Crystal; System; Method; Remark; Result
amorphous In-Zn oxide (In:Zn = 5:1); H on metal at interstitial H (charge -1); HSE06 on r2SCAN geometries; "such values missed their lab check, which had only other elements; a learned potential made the glass; some sites aren't minima in HSE06; some sites include a lasting rearrangement of the glass; most sites probably have a lower form"; mean absolute value of C_Q(H-2) over the 4 sites bonded to 1 In plus 1 Zn 0.054 MHz
amorphous In-Ga-O with In:Ga = 3:1; H on metal at an O vacancy holding one H (charge +1); LAK on r2SCAN geometries; "such values missed their lab check, which had only other elements; a learned potential made the glass; some sites aren't minima in HSE06; some sites include a lasting rearrangement of the glass"; "arithmetic mean of the ²H C_Q magnitudes at 24 sites 0.049 MHz; ²H nuclear quadrupole coupling constant C_Q (absolute value, minimum over 24 sites) 0.024 MHz; largest absolute ²H quadrupole coupling constant C_Q among 24 sites 0.086 MHz; 1σ width of the distribution of ²H quadrupolar coupling (C_Q) magnitudes over 24 sites 0.019 MHz; ⟨abs(C_Q)⟩ of ²H over 9 sites bonded to 2 In 0.042 MHz; ⟨abs(C_Q)⟩ of ²H over 5 sites bonded to 3 In 0.031 MHz"
amorphous Ga-Zn-O with Ga:Zn = 1:2; hydroxyl's H at interstitial H (charge +1); r2SCAN; "such values missed their lab check, which had only other elements; a learned potential made the glass; most sites include a lasting rearrangement of the glass"; "arithmetic mean of the ²H C_Q magnitudes at 27 sites 0.236 MHz; ²H nuclear quadrupole coupling constant C_Q (absolute value, minimum over 27 sites) 0.121 MHz; largest absolute ²H quadrupole coupling constant C_Q among 27 sites 0.293 MHz; 1σ width of the distribution of ²H quadrupolar coupling (C_Q) magnitudes over 27 sites 0.045 MHz; unsigned quadrupolar coupling C_Q of the ²H nucleus, average of the 7 sites where its oxygen atom has bonds to 1 Ga and 1 Zn 0.213 MHz; unsigned quadrupolar coupling C_Q of the ²H nucleus, average of the 6 sites where its oxygen atom has bonds to 1 Ga and 2 Zn 0.208 MHz"
amorphous indium gallium zinc oxide with an atomic ratio of In:Ga:Zn = 2:2:1; hydroxyl's H at interstitial H (charge +1); r2SCAN; "such values missed their lab check, which had only other elements; a learned potential made the glass; some sites include a lasting rearrangement of the glass"; "arithmetic mean of the ²H C_Q magnitudes at 33 sites 0.232 MHz; ²H nuclear quadrupole coupling constant C_Q (absolute value, minimum over 33 sites) 0.125 MHz; largest absolute ²H quadrupole coupling constant C_Q among 33 sites 0.298 MHz; 1σ width of the distribution of ²H quadrupolar coupling (C_Q) magnitudes over 33 sites 0.042 MHz"
amorphous In-Ga-O with In:Ga = 1:1; H on metal at an O vacancy holding one H (charge +1); r2SCAN; "such values missed their lab check, which had only other elements; a learned potential made the glass; some sites aren't minima in HSE06; some sites include a lasting rearrangement of the glass"; "arithmetic mean of the ²H C_Q magnitudes at 24 sites 0.065 MHz; ²H nuclear quadrupole coupling constant C_Q (absolute value, minimum over 24 sites) 0.038 MHz; largest absolute ²H quadrupole coupling constant C_Q among 24 sites 0.097 MHz; 1σ width of the distribution of ²H quadrupolar coupling (C_Q) magnitudes over 24 sites 0.016 MHz; ⟨abs(C_Q)⟩ of ²H over 3 sites bonded to 2 Ga 0.064 MHz; ⟨abs(C_Q)⟩ of ²H over 5 sites bonded to 2 In 0.055 MHz"
amorphous indium gallium zinc oxide with an atomic ratio of In:Ga:Zn = 2:3:1; H on metal at interstitial H (charge -1); LAK on r2SCAN geometries; "such values missed their lab check, which had only other elements; a learned potential made the glass; some sites aren't minima in HSE06; some sites include a lasting rearrangement of the glass; most sites probably have a lower form"; "⟨abs(C_Q)⟩ of ²H over 6 sites bonded to 2 In 0.058 MHz; mean absolute value of C_Q(H-2) over the 9 sites bonded to 1 In plus 1 Ga 0.064 MHz"